According to PBEsol, Ni3 Pd1 Pt4 (P4mm, #99) has a density of states within about 0.2 eV of the Fermi level of 1.500 states/eV per atom, a spin polarisation near the Fermi level of -40.65 % and a largest spin moment on one atom of 0.785 μB. According to r2SCAN, Ta3NbN4 (C2/m) has a density of states within about 0.4 eV of the Fermi level of 0.147 states/eV per atom and an energy relative to the Imm2 order of -0.510 meV/atom. According to r2SCAN, Pb3 Sr1 (Pm-3m, #221) (+3% biaxial strain in the (111) plane) has a lattice constant a of 5.077 Å, a density of 9.014 g/cm³, a mean distance to the nearest neighbour of 3.530 Å, a shortest distance from Pb to its first shell of neighbours of 3.530 Å, a longest distance from Pb to its first shell of neighbours of 3.649 Å and a strain normal to the (111) plane of -2.053 %. According to PET-OMat-S (machine-learned potential), Cl2 Cu1 F1 V1 (C2/m, #12) (at 6 GPa) has a volume of 17 Å³ per atom. According to r²SCAN+D3(BJ), Ge1 Sn1 (P63mc, #186) (remark: doubtful: it includes the strain energy of another functional's geometry) has an energy relative to the P3m1 structure of -50.83 meV/atom. At the GFN1-xTB (tight binding) level, O8 Pb1 Ru3 (Cmmm, #65) (-1% biaxial strain in the (001) plane) shows an energy relative to the unstrained cell of 0.518 meV/atom and a mean in-plane stress, positive in tension of -1.355 GPa. According to MACE-MPA-0 (machine-learned potential), MgZnGeO4 (I212121) has a bulk modulus of 104 GPa. At the HSE06 level, a freestanding sheet of O2 Sn1 shows a calculated smallest direct gap of 4.966 eV. According to PBE, Nb1 Si8 Ti2 V1 (Pmm2, #25) has a density of states within about 0.4 eV of the Fermi level of 0.442 states/eV per atom. As measured, Ba1 Cu2 S2 (α, Pnma) has a band gap of 2.3 eV. According to HSE06, Ba1 Cu2 S2 (I4/mmm, #139) has a calculated smallest direct gap of 1.345 eV. According to PBE, C15 NbCo2 (Fd-3m) (-1% biaxial strain in the (001) plane) has a density of 9.331 g/cm³, a mean distance to the nearest neighbour of 2.488 Å, a shortest distance from Nb to its first shell of neighbours of 2.762 Å, a longest distance from Nb to its first shell of neighbours of 2.899 Å and a strain normal to the (001) plane of 0.975 %. At the PBEsol level, Hf2 N4 Si1 (Pm, #6) shows a volume of 14 Å³ per atom. At the LDA level, CuBrCl (Imm2) (remark: doubtful) shows a volume of 23 Å³ per atom. According to optB88-vdW, Al1 Au1 F12 Pt2 (P-1, #2) has a volume of 13 Å³ per atom. According to PBEsol, Mn3IrP (P-4m2) has a density of states within about 0.4 eV of the Fermi level of 0.965 states/eV per atom and a largest spin moment on one atom of 2.799 μB. At the PBE level, MnFeCo2Ni4 (Pmm2) (+2% uniaxial strain along [100], other dimensions held) shows a net moment of 1.4 μB per atom.